{"formula": "Mo/o-Hf0.5Zr0.5O2/Mo stack in short circuit ((001)-oriented Pca2_1 film, (110)-oriented metal)", "case": "8 cation planes thick, ordered alloy, bcc Mo strained to fit the film, abrupt single-domain model, polarization counted from cubic fluorite, with Mg in place of all the outermost cations and 1 O removed for each outermost cation at its top interface, at the bottom electrode", "xc": "PBEsol with a finer k-mesh on r²SCAN+rVV10 geometries", "remark": "the same calculation in r2SCAN+rVV10 missed its lab check; includes any change in the interface's bonding", "n-type SBH difference between polarization states (away from minus toward the electrode) [eV]": 0.30}
{"formula": "a shorted capacitor of wurtzite Zn0.67Mg0.33O (0001) between Rh(111) electrodes", "case": "8 cation planes thick, ordered alloy with zigzag chains of the rarer cation, fcc Rh strained to fit the film, abrupt single-domain model", "xc": "LDA on r²SCAN+rVV10 geometries", "remark": "the same calculation in r2SCAN+rVV10 missed its lab check; a band edge is near the Fermi level in r2SCAN+rVV10, so carriers may spill into the film; includes any change in the interface's bonding", "n-type SBH difference between polarization states (away from minus toward the electrode) [eV]": -0.56}
{"formula": "tetragonal P4mm PbZr0.5Ti0.5O3(001) slab between two TiC(001) contacts held at the same potential", "case": "17 cation planes thick, ending in (Zr,Ti)O2, ordered alloy, rock-salt TiC strained to fit the film, abrupt single-domain model", "xc": "PBEsol with a finer k-mesh on r²SCAN+rVV10 geometries", "remark": "the same calculation in r2SCAN+rVV10 missed its lab check; the electrode is strained by up to 7.7%; carriers spilled into the film in r2SCAN+rVV10, so barriers and fields reflect a pinned band edge, not the interface; includes any change in the interface's bonding", "n-type SBH difference between polarization states (away from minus toward the electrode) [eV]": 1.05}
{"formula": "Mo/o-HfO2/Mo stack in short circuit ((001)-oriented Pca2_1 film, (110)-oriented metal)", "case": "8 cation planes thick, bcc Mo strained to fit the film, abrupt single-domain model, polarization counted from cubic fluorite, with 1/2 H added for each outermost cation at its top interface, at the top electrode", "xc": "LDA on r²SCAN+rVV10 geometries", "remark": "the same calculation in r2SCAN+rVV10 missed its lab check; includes any change in the interface's bonding", "n-type SBH difference between polarization states (away from minus toward the electrode) [eV]": -0.42}